DFT results

| compound | case | theory | remark | Et − EV (+1/-1, o-HfO2) [eV] |
|---|---|---|---|---|
| oxygen vacancy with an added hydrogen atom near the interface of orthorhombic HfO2(100) deposited on amorphous SiO2 | 0.3 Å deep in the o-phase HfO2, relative to interface 1 | TASK | one site in one model; includes a wider rearrangement of the stack; the same calculation in HSE06 missed its lab check | 3.79 |